Simulation summary

a-SiO$_{2}$ with a surface OH coverage of 4.1 per nm², reaction HCOOH → O2CH* + H* (by O-H scission, opening one of the surface's Si-O bonds), slab cell with a surface area of 1.45 nm² / r2SCAN+rVV10 (remark: one patch of a glass that a learned potential made; the slab has a lower form) / Bader charge of the reacting Si atom at the transition state 3.33 e / Bader charge of the reacting H atom at the transition state 0.65 e